gas-phase ligand exchange Rh(C2H4)2(acac) + BH3 → RhH(C2H4)2 + BH2OC(CH3)(CHC(CH3)(O)), acac: acetylacetonate by r²SCAN-D4//ωB97X-D3(BJ) (remark: not checked against measurements) -> H(products) − H(reactants) at 298 K -41.1 kJ mol⁻¹
gas-phase reaction HfI4 + NH3 → HfI3(NH2) + HI by ωB97M(2)//PBE0-D3(BJ) (remark: not checked against measurements) -> molar enthalpy of reaction, Δ_rH_m, at 298 K 66.2 kJ mol⁻¹
gas-phase reaction NH3 + cyclo[OSiH2OSiH2OSiH2] → NH2SiH2OSiH2OSiH2OH, second reactant: a molecular model of a siloxane ring of three Si; surface modeled: silica by ωB97M-V//ωB97X-D3(BJ) (remark: not checked against measurements) -> H(products) − H(reactants) at 298 K 20.7 kJ mol⁻¹, Gibbs free energy of reaction at 100 °C and 1 bar 63.0 kJ mol⁻¹, Gibbs free energy of reaction at 200 °C and 1 bar 74.7 kJ mol⁻¹, Gibbs free energy of reaction at 300 °C and 1 bar 86.3 kJ mol⁻¹, Gibbs free energy of reaction at 400 °C and 1 bar 97.7 kJ mol⁻¹
gas-phase reaction NbF3 → NbF2 + F by RPBE//PBE0-D3(BJ) (remark: not checked against measurements; a ground state's spin is unsure) -> 298 K enthalpy of reaction 551.2 kJ mol⁻¹